First-principles data

According to DFT-PBEsol, TiRuFeAl in I-4m2 has an atomic volume of 12.9 Å^3/atom.
At the HISS level, C2Ge7Si3 in P3m1 shows an atomic volume of 17.9 Å^3/atom.